We ran r2SCAN+rVV10 on a ZrSiSe(001)/MgAl2O4(100) stack and found that its interface dipole is -0.12 eV.